First-principles data

## Y2Ni4GeP3 in P4mm
DFT (r2SCAN) results
Drude plasma frequency: 4.26 eV
root-mean-square Fermi velocity: 5.33 ×10⁵ m/s
resistivity–mean free path product (ρλ): 14.8 ×10⁻¹⁶ Ω m²
ħω_p,min: 4.07 eV
maximum plasma energy ħω_p: 4.61 eV
product of resistivity and electron mean free path along the most favourable axis: 13.8 ×10⁻¹⁶ Ω m²

## Ag$_4$CuMg$_3$ in I4/mmm
DFT (r2SCAN) results
Drude plasma frequency: 8.05 eV
root-mean-square Fermi velocity: 12.2 ×10⁵ m/s
resistivity–mean free path product (ρλ): 9.55 ×10⁻¹⁶ Ω m²
ħω_p,min: 8.00 eV
maximum plasma energy ħω_p: 8.07 eV
product of resistivity and electron mean free path along the most favourable axis: 9.40 ×10⁻¹⁶ Ω m²

## Al$_3$AuGe$_2$Y$_3$ in P-62m
DFT (r2SCAN) results
Drude plasma frequency: 3.32 eV
root-mean-square Fermi velocity: 4.34 ×10⁵ m/s
resistivity–mean free path product (ρλ): 20.5 ×10⁻¹⁶ Ω m²
ħω_p,min: 2.47 eV
maximum plasma energy ħω_p: 3.68 eV
product of resistivity and electron mean free path along the most favourable axis: 17.3 ×10⁻¹⁶ Ω m²

## AuP$_2$ in Cmmm
DFT (r2SCAN) results
Drude plasma frequency: 6.20 eV
root-mean-square Fermi velocity: 8.62 ×10⁵ m/s
resistivity–mean free path product (ρλ): 11.8 ×10⁻¹⁶ Ω m²
ħω_p,min: 4.20 eV
maximum plasma energy ħω_p: 7.51 eV
product of resistivity and electron mean free path along the most favourable axis: 8.50 ×10⁻¹⁶ Ω m²

## Y6Ni2N in P21/c
DFT (r2SCAN) results
Drude plasma frequency: 1.69 eV
root-mean-square Fermi velocity: 1.56 ×10⁵ m/s
resistivity–mean free path product (ρλ): 29.4 ×10⁻¹⁶ Ω m²
ħω_p,min: 1.57 eV
maximum plasma energy ħω_p: 1.79 eV
product of resistivity and electron mean free path along the most favourable axis: 25.7 ×10⁻¹⁶ Ω m²

## SrCaAgZn in F-43m
DFT (r2SCAN) results
Drude plasma frequency: 5.32 eV
root-mean-square Fermi velocity: 6.05 ×10⁵ m/s
resistivity–mean free path product (ρλ): 11.7 ×10⁻¹⁶ Ω m²

## SrAuAs in P63/mmc
DFT (r2SCAN) results
Drude plasma frequency: 1.25 eV
root-mean-square Fermi velocity: 6.93 ×10⁵ m/s
resistivity–mean free path product (ρλ): 237 ×10⁻¹⁶ Ω m²
ħω_p,min: 0.43 eV
maximum plasma energy ħω_p: 1.51 eV
product of resistivity and electron mean free path along the most favourable axis: 170 ×10⁻¹⁶ Ω m²

## Ba$_5$I$_4$In in I4/m
r2SCAN+rVV10 results
Drude plasma frequency: 1.80 eV
root-mean-square Fermi velocity: 4.09 ×10⁵ m/s
resistivity–mean free path product (ρλ): 63.0 ×10⁻¹⁶ Ω m²
ħω_p,min: 1.63 eV
maximum plasma energy ħω_p: 2.11 eV
product of resistivity and electron mean free path along the most favourable axis: 48.4 ×10⁻¹⁶ Ω m²